First-principles data

Formula; Space group; System; Theory; Remark; Valence band maximum below the vacuum level [eV]
monoclinic MgY2F8; C2/m, no. 12; (001)-oriented surface, 4.3 Å thin film; HSE06; -; 10.91
orthorhombic Cd3HgS4; Pmn2_1, no. 31; (110)-oriented surface, 10.8 Å thin film; PBEsol; -; 5.88
HfSn2S6; C2/m; sheet, 1 layer; LDA; -; 6.73
tetragonal CsKS; P4/nmm, no. 129; (100)-oriented surface, 15.1 Å thin film; HSEsol; -; 3.50
alpha-BaCu2Se2; -; (001)-oriented surface, 10.6 Å thin film; PBEsol; doubtful: this method may have relaxed the cell to another structure than the given one; 2.96
BaTiF6; R-3m; (11-20) surface, 7.4 Å film; HSE06; -; 10.82
double perovskite Ca2ScSbO6; -; (010)-oriented surface, 8.5 Å thin film; HSE06; -; 7.11
orthorhombic Cd5S3Te2; Imm2, no. 44; (100)-oriented surface, 6.5 Å thin film; PBEsol; -; 5.63
monoclinic Sn3Pt2S10; C2/m, no. 12; two-dimensional crystal, 1 ML; r2SCAN+rVV10; -; 6.69
triclinic Re2SeTe3; P-1, no. 2; two-dimensional crystal, 1 ML; HSE06+D3; -; 5.19
RbCl2F; Cm; (010) surface, 4.6 Å film; HISS; -; 8.29
tetragonal Ba2SeTe; P4/mmm, no. 123; (110)-oriented surface, 13.5 Å thin film; optB86b-vdW; -; 4.50